Simulation summary

Calculations on PdPb3Bi2 (space group P4/mmm) with optB86b-vdW yield a mass per unit volume of 11.46 g/cm^3, an E_compound − E_competing phases of 27 meV per atom and a DOS at the Fermi level of 0.44 per eV per atom.